Calculations on CuAg in P-6m2 with SevenNet-0 (machine-learned potential) yield a lowest zone-center optical phonon frequency (negative if imaginary) of 79.11 cm⁻¹. Calculations on LaPtIn3 in I4mm (-1% biaxial strain parallel to (001)) with HSE06 yield a lowest zone-center optical phonon frequency (negative if imaginary) of 36.87 cm⁻¹. With PBEsol+D3(BJ), we obtain for NaInTe2 in P-4m2 a lowest zone-center optical phonon frequency (negative if imaginary) of 25.16 cm⁻¹. Calculations on alpha-oxygen in C2/m (at 4.5 GPa) with HSE06+D3 yield a lowest zone-center optical phonon frequency (negative if imaginary) of 51.86 cm⁻¹. With r²SCAN, we obtain for MgMoSe4 in P2/c a lowest zone-center optical phonon frequency (negative if imaginary) of 30.75 cm⁻¹. Calculations on Li2RaPbSe4 in I-42m with PBEsol yield a lowest zone-center optical phonon frequency (negative if imaginary) of 49.82 cm⁻¹. With PBEsol, we obtain for SrSnSSe in P4/mmm (on the lattice of SrPbSSe) a lowest zone-center optical phonon frequency (negative if imaginary) of -114.6 cm⁻¹. Calculations on CuSn5 in Cmmm with PBEsol yield a lowest zone-center optical phonon frequency (negative if imaginary) of -52.40 cm⁻¹. With r²SCAN, we obtain for Hg3Zn2Se5 in Imm2 a lowest zone-center optical phonon frequency (negative if imaginary) of 17.92 cm⁻¹, an average κL at 300 K of 0.841 W/(m·K) and a Tr(κL)/3 at 300 K with zero isotopic mass variance of 0.845 W/(m·K). Calculations on Ta3Ni2 in I4/mmm with HSE06 yield a lowest zone-center optical phonon frequency (negative if imaginary) of 108.0 cm⁻¹. With SOGGA, we obtain for Hg4CdSe2Te3 in Imm2 a lowest zone-center optical phonon frequency (negative if imaginary) of 15.90 cm⁻¹. With PET-OMAD-S (machine-learned potential), we obtain for Rb2InBiI6 in R3 (at 2 GPa) (remark: doubtful) a lowest zone-center optical phonon frequency (negative if imaginary) of 12.67 cm⁻¹. With HSE06, we obtain for Ta4Pd5Au in Cmmm a lowest zone-center optical phonon frequency (negative if imaginary) of 74.50 cm⁻¹. With PBEsol, we obtain for ScMo5 in Cmmm a lowest zone-center optical phonon frequency (negative if imaginary) of 180.0 cm⁻¹. Calculations on Ca4N2ClI in R-3m (-2.4% biaxial strain parallel to (11-20)) with SevenNet-l3i5 (machine-learned potential) yield a lowest zone-center optical phonon frequency (negative if imaginary) of 59.80 cm⁻¹. With SevenNet-0 (machine-learned potential), we obtain for PtS in R3m a lowest zone-center optical phonon frequency (negative if imaginary) of -45.30 cm⁻¹. Calculations on TiTaB2 in Amm2 with HSE06 yield a lowest zone-center optical phonon frequency (negative if imaginary) of 263.2 cm⁻¹. With PBEsol, we obtain for Al5N2PAs2 in R3m (at 8 GPa) a lowest zone-center optical phonon frequency (negative if imaginary) of 34.60 cm⁻¹. With PBEsol, we obtain for β-tungsten disilicide (uniaxial [1-100] strain of -0.5%) a lowest zone-center optical phonon frequency (negative if imaginary) of 155.0 cm⁻¹. Calculations on Ba2SrCaS4 in P2/m with PBEsol yield a lowest zone-center optical phonon frequency (negative if imaginary) of 68.77 cm⁻¹, an average ε∞ of 5.088, an average κL at 300 K of 4.057 W/(m·K), a Tr(κL)/3 at 300 K with zero isotopic mass variance of 4.077 W/(m·K) and a n∞ (orientational average) of 2.256. Calculations on LiTlTiF6 in P312 with r²SCAN yield a lowest zone-center optical phonon frequency (negative if imaginary) of 50.84 cm⁻¹. With PBEsol, we obtain for MoCu2Al in P4/mmm a lowest zone-center optical phonon frequency (negative if imaginary) of 154.4 cm⁻¹, a basal-plane resistivity due to electron-phonon scattering at 300 K of 20.20 μΩ cm, a phonon contribution to the c-axis resistivity at 300 K of 20.17 μΩ cm, an EPC constant λ of 0.302 and an electron MFP at 300 K of 7.532 nm. Calculations on ZnNbPt2 in P4/mmm with LDA yield a lowest zone-center optical phonon frequency (negative if imaginary) of 93.05 cm⁻¹. Calculations on AgCuMgSnTe4 in I-4 with r²SCAN yield a lowest zone-center optical phonon frequency (negative if imaginary) of 37.89 cm⁻¹. Calculations on Ti2Au3 in P4/nmm with r²SCAN yield a lowest zone-center optical phonon frequency (negative if imaginary) of 49.66 cm⁻¹. Calculations on HfNbC in R3m (constrained to the TiNbC lattice) with PBEsol yield a lowest zone-center optical phonon frequency (negative if imaginary) of 177.7 cm⁻¹. With r²SCAN, we obtain for Sn6STe5 in P-3m1 a lowest zone-center optical phonon frequency (negative if imaginary) of -70.47 cm⁻¹. Calculations on Lu2CoNi3 in R-3m with PET-OMat-S (machine-learned potential) yield a lowest zone-center optical phonon frequency (negative if imaginary) of 110.8 cm⁻¹. Calculations on VCrB2 in Amm2 with HSE12s yield a lowest zone-center optical phonon frequency (negative if imaginary) of 288.1 cm⁻¹. With PET-MAD-S 1.6 (machine-learned potential), we obtain for Rb2HgZnF6 in Fm-3m a lowest zone-center optical phonon frequency (negative if imaginary) of 49.62 cm⁻¹. With GFN1-xTB (tight binding), we obtain for PbSiGe6 in I-4 (+3% (001) biaxial strain, out-of-plane dimension fixed) a lowest zone-center optical phonon frequency (negative if imaginary) of 57.45 cm⁻¹. With PBEsol, we obtain for Ca2VAsO7 in Cm (uniaxial [100] strain of +1%) a lowest zone-center optical phonon frequency (negative if imaginary) of 108.6 cm⁻¹, an average ε∞ of 3.399 and a n∞ (orientational average) of 1.843.